DFT results

We ran r2SCAN ΔSCF on a Hf atom (bonded to 7 O at 2.05 to 2.40 Å and 1 F at 2.69 Å; bonded to the added F; 3.2 Å into the monoclinic HfO2(010) from the electrode's outer plane) at interstitial F (0.6 Å outside the electrode's outer plane) in a stack of TiN(001)/m-HfO2(010)/TiN(001) (+7.5 O/nm²) (remark: atoms' shifts narrowly missed their lab check; one small model of the interface; includes a wider rearrangement of the stack; atoms move off their sites; the oxide's binding energies are probably too high) and found that its difference of the Hf 4f binding energy from that of gaseous HfF4 (the solid's counted from the Fermi level, and the gas's from the vacuum level) is -8.83 eV.